Simulation summary

HSE06+D3(BJ) run on C6H3I2NSe3 (P-1) (remark: doubtful: it includes the strain energy of another functional's geometry) finished: formation energy per atom = 0.2 eV/atom